tetragonal PdCd in P4/mmm
functional: DFT-r2SCAN
remark: not checked against measurements
ballistic conductance per unit area across the (001) plane: 0.814 ×10¹⁵ S/m²
ballistic conductance per unit area across the (100) plane: 0.608 ×10¹⁵ S/m²
ballistic conductance per unit area across the (110) plane: 0.519 ×10¹⁵ S/m²
ballistic conductance per unit area across the (101) plane: 0.636 ×10¹⁵ S/m²
ballistic conductance per unit area across the (111) plane: 0.613 ×10¹⁵ S/m²
orientation-averaged ballistic conductance per unit area: 0.636 ×10¹⁵ S/m²

amorphous In-Ga-Zn-O (In:Ga:Zn = 4:2:3), O atom (bonded to 1 Ga and 2 Zn; 3.46 Å from the defect) at interstitial H (charge -1; as a hydroxyl; nearest metals Zn at 2.4 Å, Ga at 2.5 Å, Zn at 3.0 Å, In at 3.2 Å and Ga at 3.3 Å)
functional: DFT-r2SCAN
remark: not checked against measurements; a learned potential made the glass; it may ionize in a larger cell; metals trap two of the electrons, and in HSE06 such forms are almost never as stable as charge +1; includes a lasting rearrangement of the glass; without the cell's charged background, about 0.2 eV higher per unit of positive charge; with the core hole its sign may differ
ΔEB(O 1s, initial state) with respect to the pristine-film O average: -0.17 eV
O 1s binding energy shift in the initial-state approximation, relative to the same atom without the defect: 0.44 eV

pristine tungsten (110) substrate, intact adsorbed SiMe3(NMe2), adsorbate coverage of 0.88 per nm²
functional: r²SCAN on r²SCAN+rVV10 geometries
work function after adsorption: 3.44 eV

zinc-blende SiGe, germanium self-interstitial, ordered compound, not a random alloy, M_tot(q = +2) = 0 μB, M_tot(q = +1) = 1 μB
functional: DD-r²SCAN
remark: one charge is never the lowest (negative U); from an extrapolated curve; such barriers missed their lab check, and real ones can be far lower
classical activation energy for electron capture at charge +2, from the CC diagram: 0.35 eV

Si(100)-(2×1) with one OH and one H on each dimer (OH all on the same side of the row) and adsorbed C₂H₂, coverage 0.85 per nm², reacted: 2 of its C on 1 Si, inserted into a surface bond, and in the surface 1 Si-Si bond opened
functional: HSE06-D3//r²SCAN+rVV10
remark: not checked against measurements; other products may be lower
reactive adsorption energy E_ads vs. gas-phase adsorbate (more negative = stronger binding): -2.25 eV

the reaction MoCl2* + H* → MoCl* + HCl* on Mo(111)
functional: r²SCAN+rVV10//rev-vdW-DF2
remark: the same calculation in rev-vdW-DF2 missed its lab check; only an estimate, as no saddle converged; a reactant or product has no intact minimum
activation barrier with respect to the separately adsorbed reactants: 3.48 eV

tetragonal ZrO₂ in P42/nmc with La at 6.25% and Ga at 6.25% of the cation sites and O vacancies at 3.12% of the O sites for charge neutrality, cell and ions relaxed to zero stress, single Zr₂₈La₂Ga₂O₆₂ SQS cell
functional: r²SCAN+rVV10
remark: this method missed its lab check; the tetragonal cell is distorted, and is tetragonal only on average
mean static dielectric constant at fixed strain: 31.0
minimum principal static dielectric constant (clamped, constant strain): 26.1
intermediate principal static dielectric constant at constant strain: 29.5
maximum principal value of the clamped static dielectric tensor (constant strain): 37.4

4H-SiC in P63mc, vacancy of Si, in its lowest form at each charge
functional: DFT-HSE06
remark: the spin is unsure; not checked against measurements
lowest principal elastic dipole moment at charge 0 (positive sign: defect expands the lattice): 3.5 eV
P2 (q = 0), elastic dipole tensor eigenvalue with P1 ≤ P2 ≤ P3 (positive for expansion): 5.7 eV
largest principal value of the elastic dipole tensor in charge state 0 (positive for lattice expansion): 6.6 eV

bare Co(0001), reaction Ru(EtCp)(NC4H4) → Ru(EtCp)* + NC4H4* (Ru(EtCp)(NC4H4) = (ethylcyclopentadienyl)(pyrrolyl)ruthenium), 0.84 nm² cell
functional: r²SCAN+rVV10
remark: not checked against measurements
reaction energy to the adsorbed products, relative to the separated reactants: -2.35 eV

attack of two HF molecules in water that cleaves the Al–N bond of Al(OH)₂(H₂O)-NHAl(OH)₂(H₂O) (a molecular model of AlN), microsolvated by 3 additional H2O, c(preassociated etchant) = 1 mol/L, entering ligand first adds to the metal center
functional: LC-ωPBE-D3(BJ)/SMD//B3LYP-D4
remark: this method missed its lab check; no saddle was found, so a constrained structure stands in for it; includes the metal's uptake of water; the metal may hold too few waters; forms with a further bridge, which can be much lower, were left out
Gibbs free energy change from the isolated reactants to transition state 3 (aluminum–nitrogen bond scission) at 25 °C: -29.3 kJ/mol

α-Al₂O₃ in R3̄c, complex formed by substitutional germanium on the aluminum site and a hydrogen interstitial defect, charge -2, C3 symmetry, local vibrational mode: the highest of 2, mainly a stretch of Ge-H
functional: RPBE at r²SCAN's lattice
remark: rough, as the stretch pulls hard on its neighbours
ω_harm: 2341 cm^-1

the gas-phase reaction InEt → In + Et
functional: PBE0-D3(BJ)
In-C bond length to the leaving ligand in the reactant: 2.249 Å
total Wiberg-Mayer bond index to the leaving ligand: 0.85
relaxed force constant of the dissociating bond: 137 N/m
q_Bader(leaving ligand) in the reactant: -0.50 e
electronic dissociation energy with fragments kept at their geometries in the reactant: 240 kJ/mol

an interstitial N2 molecule in amorphous In-Zn oxide (In:Zn = 1:3), at a site beside a void where it rests at charge 0 as an N2 molecule, with N bonded to Zn at 2.23 Å, and N bonded to Zn at 2.38 Å, Fermi level at the conduction band minimum, against N2 gas
functional: DFT-r2SCAN
remark: a learned potential made the glass; not checked against measurements; without dispersion; one site in one model
formation energy of the defect in the 0 charge state: 2.43 eV

clean (0001) surface of ruthenium, reaction HfCp(NMe2)3 → C11H22HfN3* + H* (by C-H scission; HfCp(NMe2)3 = (cyclopentadienyl)tris(dimethylamido)hafnium) at a full inhibitor layer of ethanethiol (bound by EtSH → C2H5S* + ½ H2; 6.3 per nm²), less one molecule per cell,, supercell area 1.57 nm², p_gas = 10 Pa
functional: transition-state theory on rev-vdW-DF2//r²SCAN+rVV10
remark: not checked against measurements; an unconfirmed saddle; the inhibitors move aside, over an unknown barrier; with estimated vibrations
Arrhenius Ea of the reaction from the adsorbed state at 250 °C: 1.86 eV
lg(k/s⁻¹) for the reaction starting from the adsorbed state, 250 °C: -9.5
log10 of the reaction probability at 250 °C: -24.0

surface-bound CH₂NH on silicon-terminated NiSi₂(111)
functional: RPBE//rev-vdW-DF2
remark: the same calculation in rev-vdW-DF2 missed its lab check on binding energies
adsorption free energy in the harmonic approximation at 200 °C and 10 Pa: 0.52 eV
adsorption free energy in the harmonic approximation at 300 °C and 10 Pa: 0.78 eV
adsorption free energy in the harmonic approximation at 400 °C and 10 Pa: 1.04 eV

a free-standing (111) film of 4 cation layers cut from monoclinic (P21/c) ZrO2, bare
functional: r²SCAN+rVV10
remark: this method missed its lab check
cation layer 1–2 spacing change vs. bulk (layer 1 at surface, avg. of both sides): -0.2 %
cation layer 2–3 spacing change vs. bulk (layer 1 at surface, avg. of both sides): 0.4 %

non-crystalline In-Zn oxide of metal composition In:Zn = 1:5, O atom (bonded to 4 Zn; 2.97 Å from the defect) at an O vacancy holding one H (charge +1; as H on metal; the missing O was bonded to 4 Zn; nearest metals Zn at 1.8 Å, Zn at 1.8 Å, Zn at 2.4 Å, Zn at 2.9 Å and Zn at 3.1 Å)
functional: LAK on r²SCAN geometries
remark: such values missed their lab check; a learned potential made the glass; the sign means little, as η is near 1
electric quadrupole coupling constant C_Q of the O-17 nucleus: 1.68 MHz

SiBr₃N(CH₃)₂/C49-TiSi₂(021) (Si-terminated, a < c < b)
functional: r²SCAN+rVV10//rev-vdW-DF2
remark: the same calculation in rev-vdW-DF2 missed its lab check on binding energies
adsorption free energy in the harmonic approximation at 200 °C and 10 Pa: 0.69 eV
adsorption free energy in the harmonic approximation at 300 °C and 10 Pa: 0.97 eV
adsorption free energy in the harmonic approximation at 400 °C and 10 Pa: 1.26 eV

an isolated pair of neutral Na and Cd atoms, lowest electronic state found, relative to the separate atoms
functional: scalar-relativistic Hartree-Fock
remark: not checked against measurements
pair interaction energy at an interatomic distance of 0.5 Å: 1037.1 eV
pair interaction energy at an interatomic distance of 0.6 Å: 590.0 eV
pair interaction energy at an interatomic distance of 0.7 Å: 356.1 eV
pair interaction energy at an interatomic distance of 0.8 Å: 226.4 eV
pair interaction energy at an interatomic distance of 0.9 Å: 149.0 eV
pair interaction energy at an interatomic distance of 1 Å: 97.71 eV

hydroxylated (101) surface of α-cristobalite SiO₂ with 4.9 single silanol groups nm⁻², etch step (*O)3Si(OH) + HCl(g) → (*O)2SiCl(OH) + *OH (HCl breaking the Si-O back bond), A = 1.63 nm² per surface cell
functional: RPBE//r²SCAN+rVV10
remark: r2SCAN+rVV10 missed its lab check on barriers
activation barrier relative to the adsorbed state: 1.45 eV
energy of the TS referenced to the separated reactants: 1.32 eV
reverse reaction barrier: -0.10 eV
max_(i<j) (Ej − Ei) along the reaction path: 1.55 eV

amorphous HfO2 with 6.7 OH per nm², H2O adsorbed on a full inhibitor layer of methanesulfonic acid (bound by MeSO3H + OH* → CH3SO3* + H2O; 4.2 per nm²), 1.19 nm² cell
functional: r²SCAN+rVV10
remark: this method missed its lab check on layers' densities and losses; one patch of a glass that a learned potential made
E_ads of the molecule (negative = bound): -1.01 eV

amorphous In-Ga-Zn oxide (In:Ga:Zn = 1:1:2), Ga atom (bonded to 4 O; to 5 O without the defect; 3.97 Å from the defect) at interstitial H (charge -1; as H on metal; nearest metals Ga at 1.7 Å, In at 1.9 Å, Zn at 2.7 Å, In at 3.1 Å and Zn at 3.2 Å)
functional: LAK on r²SCAN geometries
remark: such values missed their lab check; a learned potential made the glass; usually not the lowest form at this charge
⁷¹Ga quadrupole coupling C_Q (eQV_zz/h): -14.2 MHz

AlN(10-10), with one NH2 on each top Al and one H on each top N, band of the antisymmetric N-H stretch of weakly hydrogen-bonded NH2 bonded to Al (6 modes per cell) at the reacting site before the step N-H* + HfCl4 → N-HfCl3* + HCl, 0.9 nm² cell
functional: HSE06-D3(BJ)
avg. bond length (stretching bonds): 1.011 Å

inward migration of atomic boron at the (111) surface of copper, 2.0 × 10¹⁴ B atoms/cm², migration from the most favorable site no deeper than 2.15 Å to the most favorable one 2.15–4.3 Å deep
functional: BEEF-vdW on rescaled rev-vdW-DF2 geometries
remark: not checked against measurements
overall activation barrier Ea (not ZPE-corrected): 1.15 eV